Calculated properties

Q: What does hybrid DFT (HSE06) give for InGa2Al3N6 (space group P1)?
A: The calculated maximum gap around the Fermi energy is 3.268 eV and the calculated energy of the lowest unoccupied state relative to the highest occupied state is 3.268 eV.